Calculations on the reaction Si(NCO)4 → Si(NCO)3* + NCO* at a full inhibitor layer of aniline (bound by aniline → C6H6N* + ½ H2; 5.4 per nm²) on clean (111) facet of Cu (supercell area 1.48 nm², p_gas = 10 Pa) with transition-state theory on optB88-vdW//r2SCAN+rVV10 (remark: not checked against measurements; a surface atom is drawn up, over an unknown barrier; from a constrained structure, not a true saddle; its electronic state is in doubt; with estimated vibrations) yield a log10 of the rate constant from the adsorbed state in s⁻¹ at 250 °C of -18.2.